First-principles data

ordered In0.25Al0.75As (space group P-43m), Sn(In) center, an ordered alloy | DD-RSH-CAM | distance between Sn and its nearest neighbor As in the 0 charge state 2.64 Å | Sn displacement from the ideal lattice site, charge state 0 0.02 Å | distance between Sn and its nearest neighbor As in the -1 charge state 2.62 Å | Sn displacement from the ideal lattice site, charge state -1 1.25 Å